DFT results

With B2GP-PLYP-D3(BJ)//ωB97X-D3(BJ), we obtain for the process e⁻ + NiCl₂(C₂H₄) → NiCl₂⁻ + C₂H₄ (DEA, gas phase) (remark: not checked against measurements) a thermodynamic threshold (T = 0 K) of -2.82 eV.
With r²SCAN+rVV10//rev-vdW-DF2, we obtain for the reaction of adsorbed WO₂Cl₂ with adsorbed SiH₃ to form adsorbed WO₂Cl and SiH₃Cl on W(110) (remark: this method puts whole depositions too far uphill; a pose with a barely broken bond is lower) a reaction energy relative to isolated adsorbed species, without coadsorbate interactions of 0.08 eV.
With r²SCAN, we obtain for Li_Ga in wurtzite gallium(III) nitride (charge 0, Cs but nearly C3v symmetry, local vibrational mode: the highest of 5, mainly a stretch of N-Li, in a phonon gap) a fractional contribution to the kinetic energy of the mode from one nitrogen atom located 1.99 Å from the defect lithium of 0.54, a fractional contribution to the kinetic energy of the mode from one nitrogen atom located 1.95 Å from the defect lithium of 0.14 and a mode kinetic energy fraction on the defect Li of 0.13.
With DD-PBE0 on HSE06 geometries, we obtain for interstitial Y in diamond cubic Si (Fd-3m) (charge +2, spin 1/2, about C3v symmetry, nucleus: Si with 4 Si at 2.35 to 2.36 Å, 6.11 Å from the atom with the most spin, mean of 6 alike) (remark: the isotropic part lacks core polarization) an A_iso(²⁹Si) of -8.57 MHz and a ²⁹Si anisotropic hyperfine parameter b (with A∥ = a + 2b) of -0.43 MHz.
With ωB97M-V//ωB97X-D3(BJ), we obtain for the gas-phase dissociative ionization e⁻ + W(vinyl)F5 → WF5 + C2H3⁺ + 2 e⁻ (remark: not checked against measurements; far from the other functionals) a thermodynamic threshold (T = 0 K) of 10.74 eV.
Calculations on a Zn atom (bonded to 4 O at 1.89 to 2.07 Å) in amorphous GaZnO_x (Ga/Zn = 1/2) (quenched, defect-free, sample ID 2) with HSE06 on r²SCAN geometries (remark: such values missed their lab check; a learned potential made the glass; the sign means little, as η is near 1) yield a ⁶⁷Zn NQCC (C_Q) of 22.5 MHz.
Calculations on BaZrO₃ perovskite (I4/mcm film in (001) orientation, strained -3% along both in-plane directions) with r²SCAN+rVV10 (remark: not checked against measurements) yield an energy cost of straining the stress-free cell of 131.1 meV per formula unit and a ⟨σ∥⟩ (tension positive) of -9.8 GPa.
With HSE06 on r²SCAN geometries, we obtain for an O atom (bonded to 1 In, 1 Ga and 2 Zn; 3.90 Å from the defect) at interstitial H (charge -1; as a hydroxyl; nearest metals Ga at 2.6 Å, Zn at 2.6 Å, Zn at 2.8 Å, In at 2.9 Å and In at 3.1 Å) in non-crystalline InGaZnO₄ (remark: such values missed their lab check; a learned potential made the glass; metals trap two of the electrons, and in HSE06 such forms are almost never as stable as charge +1) a ¹⁷O quadrupole coupling C_Q (eQV_zz/h) of 3.26 MHz.
With r²SCAN+rVV10, we obtain for polar orthorhombic (Pca21) HfO2 with Al on 12.5% of the cation sites, Ti on 6.25% of the cation sites and compensating vacancies on 3.12% of the O sites (stress-free, one quasi-random Hf26Al4Ti2O62 cell, uniform polarization reversal with oxygen crossing the cation planes, through Pbcm) (remark: this method missed its lab check; the polar phase is strongly distorted; real films switch at far lower fields) an intrinsic coercive field from the maximum slope of the switching path, forward of 15.7 MV/cm and an intrinsic coercive field from the maximum slope of the switching path, backward of 14.2 MV/cm.
Calculations on Al at the bcc Mo Σ3(110) twist grain boundary (area per solute atom of 0.84 nm²) with RPBE (remark: the same calculation in r2SCAN missed its lab check) yield a segregation energy at the most stable site, relative to a substitutional site in bulk Mo (negative = favorable segregation) of 0.03 eV.
With HSE06 on r²SCAN+rVV10 geometries, we obtain for Al-substituted m-phase Hf₀.₅Zr₀.₅O₂ (P21/c) with an Al cation fraction of 18.8% and a compensating O-vacancy fraction of 4.69% (fully relaxed, single Hf₁₃Zr₁₃Al₆O₆₁ SQS) (remark: not checked against measurements) a shift of the highest occupied level from its position in the polar Pca2_1 phase, using anion alignment of 0.01 eV and a conduction band minimum relative to that of the polar Pca21 phase (aligned at the anions) of -0.01 eV.
Calculations on Ru diffusion by exchange with a vacancy in Ta₄N₃ (I4/mmm) (atomically ordered alloy, impurity substituting for tantalum and paired with a vacant tantalum site) with PBEsol on r²SCAN geometries (remark: not checked against measurements; activation energies built on it missed their lab check) yield an Em in the (001) plane of 3.59 eV, an upper bound on the barrier to 3D long-range migration, Em of 4.06 eV and a highest transition-state energy among the impurity hops, referenced to the ground-state impurity–vacancy complex of 1.38 eV.
With transition-state theory on optB88-vdW//r²SCAN+rVV10, we obtain for the reaction OH* + BuSH → SBu* + H2O (BuSH = butanethiol) on hydroxylated rutile SnO2(110), with 4.7 terminal OH and 4.7 bridging OH per nm² (at a gas pressure of 10 Pa, in a 1.29 nm² simulation cell) (remark: not checked against measurements; sensitive to the slab's thickness) an Arrhenius activation energy for desorption of the gaseous product at 250 °C of 0.46 eV and a log10 k_des (k_des in s⁻¹) for the gaseous product at 250 °C of 11.1.
Calculations on the reaction Hf(NMe2)4 → HfC8H24N4(H2)* (in which the surface's O-H bond parts, with what it took from the surface in brackets; Hf(NMe2)4 = tetrakis(dimethylamido)hafnium) on amorphous Ta₂O₅ with 4.7 OH/nm² (1.27 nm² periodic slab model) with HSE06-D3(BJ)//r²SCAN+rVV10 (remark: not checked against measurements; one patch of a glass that a learned potential made; the slab has a lower form) yield a ΔE_rxn (separated reactants → adsorbed products) of -3.31 eV.
With PBEsol, we obtain for the polar Pca2₁ phase of HfO₂ with 6.25 cat.% Yb and compensating vacancies on 1.56% of O sites (fully relaxed, single Hf₃₀Yb₂O₆₃ SQS) (remark: not checked against measurements) a mean high-frequency relative permittivity of 5.07.
Calculations on HNEt2 adsorbed on bare anatase TiO2(101) (coverage 0.86 per nm², intact) with r²SCAN+rVV10 yield a net Bader charge of the adsorbate of 0.12 e and a change in vacuum level on adsorption of -0.86 eV.
With r²SCAN, we obtain for AuAl (P2₁/m) (remark: not checked against measurements) a Sharvin conductance per unit area through the (111) plane of 0.542 ×10¹⁵ S/m² and an orientation-averaged ballistic conductance per unit area of 0.553 ×10¹⁵ S/m².
Calculations on the gas-phase dissociative ionization e⁻ + RuMe → Ru⁺ + CH3 + 2 e⁻ with B2GP-PLYP-D3(BJ)//ωB97X-D3(BJ) (remark: not checked against measurements; an atom's spin-orbit lowering may be too small) yield a thermodynamic threshold (T = 0 K) of 9.37 eV.
With ωB97M-V without VV10//ωB97X-D3(BJ), we obtain for gaseous Mo(C6H6) (name: (benzene)molybdenum) a permanent dipole moment (PDM) of 3.05 D.
With RPBE//rev-vdW-DF2, we obtain for the surface reaction Al(C₂H₅)₃Cl_ads → Al(C₂H₅)₂Cl_ads + C₂H₅_ads at the Al/Sc-terminated (111) surface of Al₃Sc an activation barrier relative to the adsorbed reactant of 0.54 eV.
With B2GP-PLYP-D3(BJ)//ωB97X-D3(BJ), we obtain for gaseous SiH3(NSi2H6) (name: trisilylamine (TSA)) (remark: not checked against measurements) a vertical ionization potential of 9.75 eV and an adiabatic ionisation energy of 9.14 eV.
Calculations on the aqueous cleavage of the Ge-H bond of GeH(GeH3)2-H (a cluster model of germanium) by HO2⁻ (keeping its O-O bond) (3 more waters included explicitly, 1 mol dm⁻³ etchant, proceeds directly with no adduct) with PBE0-D3(BJ)/SMD//B3LYP-D4 (remark: this method missed its lab check) yield a ΔG(separated reactants → reactant complex) at 25 °C of 17.4 kJ/mol, an activation free energy ΔG‡ for Ge–H scission with Ge–O bond formation and H transfer at 25 °C (referenced to infinitely separated reactants) of 118.5 kJ/mol and a Gibbs free energy of the product complex relative to the separated reactants at 25 °C of 27.8 kJ/mol.
With rev-vdW-DF2 with HSE06 band edges, we obtain for Ruᵢ in zinc-blende aluminum antimonide (each chemical potential set to the energy per atom of the pure element) (remark: a lower state may be missing; not checked against measurements) a formation energy with the Fermi level at midgap of 2.17 eV and a stable charge state q at midgap EF of 0.00 e.
With r²SCAN+rVV10, we obtain for Al_Sn in tetragonal stannous oxide a Bader charge on Al for defect charge state q = +1 of 2.51 e.